DFT-r2SCAN gives the monoclinic praseodymium scandium borate(11-1) surface (O termination above 2 O, from the bulk band edges) (remark: 4f levels left out) an electron affinity of 2.0 eV. DFT-HSE06 gives a pair made of a Li substitutional on Mg and an interstitial H atom (Li_Mg–H_i) in magnesium oxide (MgO) a pair binding energy for (Li_Mg–H_i)^{0} from Li_Mg^{-1} + H_i^{+1} (> 0 is attractive) of 1.23 eV and a pair binding energy for (Li_Mg–H_i)^{-2} from Li_Mg^{-1} + H_i^{-1} (> 0 is attractive) of -0.31 eV.